Simulation summary

Crystal	Symmetry	Method	Remark	Result
orthorhombic Ag2HgSiS2Se2	Fmm2	PET-OMat-S (machine-learned potential)	without LO-TO splitting	highest zone-center phonon frequency 460 cm-1
cubic W3Ti	Pm-3n	OFR2	-	formation energy 0.1 eV/atom